First-principles data

With DFT (PBEsol), we obtain for the (001) surface of Au3Ag2Zn2 (C2/m) (12.6 Å film) an E_surf of 1.4 J/m^2. Calculations on neutral bismuth on the tellurium site in In5Bi2Te (indium bismuth telluride) (No. 42) (32-atom cell, from the pure elements) with PET-OMat-S (machine-learned potential) yield an energy of formation of 0.6 eV.